hexagonal V$_5$Ge [P$\bar{6}$2m] by RPA@r2SCAN → formation energy 0.0 eV per atom
monoclinic InBiSe$_2$ [C2/m] by PET-MAD-S 1.6 (machine-learned potential) → formation energy -0.5 eV per atom
tetragonal Cs$_2$SnF$_2$I$_4$ [I4/mmm] by DFT (PBEsol) → formation energy -1.6 eV per atom
triclinic C$_{24}$H$_{15}$F$_6$O$_8$PS$_8$ [P$\bar{1}$] by SevenNet-l3i5+D3(BJ) (machine-learned potential) → formation energy -0.5 eV per atom
monoclinic Pb$_2$MgZnTe$_4$ [Pm] by MS2 (remark: doubtful: it includes the strain energy of another functional's geometry) → formation energy -0.4 eV per atom
C8H7SbO2 [P21] by DFT-LDA (remark: doubtful: it includes the strain energy of another functional's geometry) → formation energy -0.1 eV per atom
intermetallic IrCoCu₂Al₆ [P3m1, #156] by r2SCAN meta-GGA → formation energy -0.5 eV per atom
SrMgPd2Hg [I-4m2] by r2SCAN+SOC → formation energy -0.6 eV per atom
tetragonal BaPr$_2$Sc$_2$O$_7$ [I4/mmm] by DFT (PBEsol) → formation energy -3.4 eV per atom
orthorhombic RbMg$_3$CdP$_3$ [Pmm2] by mBEEF → formation energy -0.7 eV per atom
monoclinic Sc$_2$YAlN$_4$ [Cm] by PET-OMat-S (machine-learned potential) → formation energy -1.6 eV per atom
orthorhombic KIn$_3$I$_4$ [Cmmm] by DFT (PBEsol) → formation energy -0.8 eV per atom
orthorhombic Zn$_2$CrS$_4$ [Aem2] by DFT-LDA (remark: doubtful: it includes the strain energy of another functional's geometry) → formation energy -0.5 eV per atom
Al3P2As [P3m1] by r2SCAN+D3(BJ) (remark: doubtful: it includes the strain energy of another functional's geometry) → formation energy -0.7 eV per atom
tetragonal Ca$_2$TeSe$_2$ [I4/mmm] by MACE-MPA-0 (machine-learned potential) → formation energy -1.5 eV per atom
tetragonal ZrScCu [P4/nmm] by DFT (PBEsol) → formation energy -0.1 eV per atom